With r2SCAN meta-GGA, we obtain for an O atom (bonded to 3 In and 1 Zn; 2.76 Å from the defect) at an O vacancy holding one H (charge -1; as H on metal; the missing O was bonded to 4 In; nearest metals In at 1.7 Å, In at 2.4 Å, In at 2.5 Å, In at 2.5 Å and Zn at 2.8 Å) in amorphous In-Zn-O with In:Zn = 2:1 (remark: such values missed their lab check; a learned potential made the glass; it may ionize in a larger cell; metals trap two of the electrons, and in HSE06 such forms are almost never as stable as charge +1; includes a lasting rearrangement of the glass) a quadrupole coupling C_Q of ¹⁷O of -1.86 MHz and a field-gradient asymmetry η of 0.86.
With r2SCAN meta-GGA, we obtain for an O atom (bonded to 1 In and 2 Ga; 2.85 Å from the defect) (the lower in coupling of 2 such) at an O vacancy holding two H (charge +2; as one H on metal and a hydroxyl; the missing O was bonded to 3 Ga; nearest metals Ga at 2.0 Å, Ga at 2.1 Å, Ga at 2.3 Å, Ga at 2.8 Å and Ga at 3.1 Å) in amorphous In-Ga-O with In:Ga = 1:2 (remark: such values missed their lab check; a learned potential made the glass) a quadrupole coupling C_Q of ¹⁷O of 4.80 MHz and a field-gradient asymmetry η of 0.24.
With r2SCAN meta-GGA, we obtain for an O atom (bonded to 1 In and 2 Ga; 3.29 Å from the defect) at interstitial H (charge -1; as H on metal; nearest metals Ga at 1.7 Å, In at 2.2 Å, Ga at 2.8 Å, Zn at 2.9 Å and In at 3.0 Å) in amorphous multicomponent oxide with In, Ga and Zn cations in a mole ratio of 2:3:1 (remark: such values missed their lab check; a learned potential made the glass; usually not the lowest form at this charge; includes a lasting rearrangement of the glass) a quadrupole coupling C_Q of ¹⁷O of 4.79 MHz and a field-gradient asymmetry η of 0.50.